Cs$_2$KAg$_3$O$_6$ [C2/m] by r2SCAN (remark: doubtful) → m$_e$* 1.16 m_0